Computed values

disordered RuO2 layer on Ru(0001), with 3.8 OH per nm² (a model of ruthenium's native oxide), reaction AlMe2(OiPr) → AlMe(OiPr)* + Me* (AlMe2(OiPr) = isopropoxodimethylaluminium), 1.57 nm² cell
functional: RPBE//r²SCAN+rVV10
remark: r2SCAN+rVV10 missed its lab check on barriers; a higher saddle may lie on the way; a structure isn't fully relaxed; its electronic state is in doubt; one patch of a glass that a learned potential made; the reference surface relaxed to a lower form
transition-state energy (relative to the separated reactants): -0.59 eV

a-HfO₂ with a surface OH coverage of 6.7 per nm², reaction O-H* + SiH3Cl → O-SiH3* + HCl, A = 1.19 nm² per cell
functional: rev-vdW-DF2//r²SCAN+rVV10
remark: not checked against measurements; one patch of a glass that a learned potential made; other bonds change too
reaction energy (from the separated reactants to the adsorbed products): -0.40 eV
reaction energy (from the separated reactants to the separated products): -0.08 eV
desorption energy of the gaseous product: 0.33 eV

Si0.5Ge0.5(100)-(2×1), with one H on each dimer atom, reaction GeCl4 → GeCl3* + Cl*, 1.22 nm² cell, gas at 10 Pa
functional: transition-state theory on ωB97M-V//r²SCAN+rVV10
remark: r2SCAN+rVV10 missed its lab check on sticking probabilities; one random arrangement of the alloy; other bonds change too; with estimated vibrations
log10 of the net rate per site in s⁻¹, ignoring competing reactions (150 °C): -17.7
log10 of the net rate per site in s⁻¹, ignoring competing reactions (250 °C): -14.3
log10 of the net rate per site in s⁻¹, ignoring competing reactions (350 °C): -11.9
log10 of the net rate per site in s⁻¹, ignoring competing reactions (450 °C): -10.1

bare TiN(100) slab, reaction [C5H9O2]* + Mo(CO)6 → [C5H9O2]Mo(CO)5* + CO at a full inhibitor layer of pivalic acid (bound by tBuCOOH → C5H9O2* + ½ H2; 3.9 per nm²), less one molecule per cell,, A = 1.78 nm² per cell
functional: optB88-vdW//r²SCAN+rVV10
remark: not checked against measurements; from a constrained structure, not a true saddle; its electronic state is in doubt
activation barrier (from the adsorbed state): 4.80 eV

bare NiAl(110), tetrakis(dimethylamido)hafnium adsorbed on a full inhibitor layer of butanethiol (bound by BuSH → C4H9S* + ½ H2; 6.5 per nm²), 0.92 nm² cell, gas at 10 Pa
functional: transition-state theory on r²SCAN+rVV10
remark: not checked against measurements; crowded by its periodic images; with estimated vibrations
log10 of the equilibrium fractional coverage by the intact molecule, ignoring reactions (250 °C): -10.2

SiOCH model surface of methylated a-SiO₂ (2.8 Si-CH₃/nm², 1.4 OH/nm²), reaction O-H* + CoCp(CO)2 → O-Co(CO)2* + CpH (CoCp(CO)2 = dicarbonyl(cyclopentadienyl)cobalt) at a full inhibitor layer of acetic acid (bound by AcOH + OH* → C2H3O2* + H2O; 0.7 per nm²), A = 1.45 nm² per cell
functional: optB88-vdW//r²SCAN+rVV10
remark: not checked against measurements; one patch of a glass that a learned potential made; the slab may have a lower form
transition-state energy (relative to the separated reactants): 1.57 eV
activation barrier (from the adsorbed state): 2.50 eV
shift of the transition-state energy by the inhibitor (inhibited less uninhibited surface, each at its best site): 0.77 eV
reaction energy (from the separated reactants to the adsorbed products): 0.79 eV
reaction energy (from the separated reactants to the separated products): 1.77 eV

amorphous MoO3 with 4.1 OH per nm² (a model of molybdenum's native oxide), carrying the product of O-H* + Ru(EtCp)(dmpd) → O-Ru(EtCp)* + Hdmpd, reaction Ru(EtCp)* + H2 → RuH* + EtCpH, 1.46 nm² cell
functional: HSE06-D3(BJ)//r²SCAN+rVV10
remark: not checked against measurements; from a constrained structure, not a true saddle; one patch of a glass that a learned potential made; the precursor's own reaction is doubtful
activation barrier (from the adsorbed state): 1.05 eV
transition-state energy (relative to the separated reactants): 0.92 eV

bare (110) face of molybdenum, reaction [C4H12O3Si]* + Mo(CO)6 → [C4H12O3Si]Mo(CO)5* + CO at a full inhibitor layer of butyltrihydroxysilane (bound by Si(nBu)(OH)3 → SiC4H11O3* + ½ H2; 5.2 per nm²), less one molecule per cell,, 10 Pa gas pressure, 1.54 nm² cell
functional: transition-state theory on r²SCAN+rVV10
remark: not checked against measurements; from a constrained structure, not a true saddle; the final products' energy is unknown; the reference layer relaxed to a lower form; with estimated vibrations
log10 of the net rate per site in s⁻¹, ignoring competing reactions (150 °C): -55.5
log10 of the net rate per site in s⁻¹, ignoring competing reactions (250 °C): -45.6
log10 of the net rate per site in s⁻¹, ignoring competing reactions (350 °C): -38.8

bare (0001) face of ruthenium, tricarbonyl(trimethylenemethane)ruthenium adsorbed on a full inhibitor layer of butyltrihydroxysilane (bound by Si(nBu)(OH)3 → SiC4H11O3* + ½ H2; 5.1 per nm²), less one molecule per cell,, A = 1.57 nm² per cell
functional: r²SCAN+rVV10
remark: the reference layer relaxed to a lower form
shortest distance from the molecule's O to an inhibitor's H: 2.33 Å
height of the precursor's Ru above the undisturbed layer's top heavy atom: 1.7 Å
net Bader charge of the adsorbed molecule: -0.01 e

a-InGaZnO₄ with a surface OH coverage of 6.9 per nm², reaction HfCp(NMe2)3 → Hf(C5H5)(NMe2)2* + NMe2* (with further changes of bonds; HfCp(NMe2)3 = (cyclopentadienyl)tris(dimethylamido)hafnium), A = 1.16 nm² per cell
functional: optB88-vdW//r²SCAN+rVV10
remark: r2SCAN+rVV10 missed its lab check on barriers; a lower path may exist; crowded by its periodic images; one patch of a glass that a learned potential made; the slab has a lower form
activation barrier (from the adsorbed state): 1.11 eV
transition-state energy (relative to the separated reactants): -1.46 eV

O-Mo(NMe2)3* on amorphous TiO₂ (4.1 OH nm⁻²) formed from Mo(NMe2)4 and O-H* by HNMe2 elimination, reaction Mo(NMe2)3* + H2 → MoH(NMe2)2* + HNMe2, 10 Pa gas pressure, 1.46 nm² cell
functional: transition-state theory on r²SCAN+rVV10
remark: not checked against measurements; a lower path may exist; its electronic state is in doubt; one patch of a glass that a learned potential made; the precursor's own reaction is doubtful; the product can fall back, so it assumes a further step that takes 1 s
log10 of the net rate per site in s⁻¹, ignoring competing reactions (150 °C): -11.9
log10 of the net rate per site in s⁻¹, ignoring competing reactions (250 °C): -9.0
log10 of the net rate per site in s⁻¹, ignoring competing reactions (350 °C): -6.5
log10 of the net rate per site in s⁻¹, ignoring competing reactions (450 °C): -4.7

distorted cubic TaN(100), bare, reaction HfCp(NMe2)3 → Hf(C5H5)(NMe2)2* + NMe2* (HfCp(NMe2)3 = (cyclopentadienyl)tris(dimethylamido)hafnium), A = 1.54 nm² per cell
functional: r²SCAN+rVV10
remark: a structure isn't fully relaxed; the ideal slab's distortion is peculiar to this cell
Hf-N distance at the transition state (a bond that the reaction breaks): 3.86 Å
lower bound on the transition state's imaginary frequency: 150 cm-1
zero-point correction to the transition-state energy (relative to the separated reactants): 0.09 eV

bare (111) face of copper, reaction [C5H4N]* + HfCp2Me2 → Me* + [C5H4N]Hf(C5H5)2Me* (HfCp2Me2 = bis(cyclopentadienyl)dimethylhafnium) at a full inhibitor layer of pyridine (bound by pyridine → C5H4N* + ½ H2; 4.7 per nm²), less one molecule per cell,, A = 1.48 nm² per cell
functional: r²SCAN+rVV10
remark: not checked against measurements
reaction energy (from the separated reactants to the adsorbed products): 1.04 eV

a-Al₂O₃ with a surface OH coverage of 7.2 per nm², MoCl5 adsorbed on a full inhibitor layer of (dimethylamino)dimethyl(3,3,3-trifluoropropyl)silane (bound by SiMe2(C2H4CF3)(NMe2) + H* → SiC5H10F3* + C2H7N; 1.8 per nm²), less one molecule per cell,, A = 1.11 nm² per cell
functional: optB88-vdW//r²SCAN+rVV10
remark: not checked against measurements; one patch of a glass that a learned potential made; the slab has a lower form
molecular adsorption energy (negative if bound): -2.22 eV

bare W(110), reaction Si(OH)(OtBu)3 → Si(OtBu)3* + OH* (Si(OH)(OtBu)3 = tris(tert-butoxy)(hydroxy)silane) at a full inhibitor layer of aniline (bound by aniline → C6H6N* + ½ H2; 2.7 per nm²), 1.48 nm² cell
functional: rev-vdW-DF2//r²SCAN+rVV10
remark: not checked against measurements
reaction energy (from the separated reactants to the adsorbed products): -0.40 eV

W-terminated WC(0001), bare, reaction Hf(NEtMe)4 → Hf(NEtMe)3* + NEtMe* (Hf(NEtMe)4 = tetrakis(ethylmethylamido)hafnium), A = 0.88 nm² per cell
functional: RPBE//r²SCAN+rVV10
remark: r2SCAN+rVV10 missed its lab check on barriers; a lower, reacted state exists; crowded by its periodic images
activation barrier (from the adsorbed state): 0.98 eV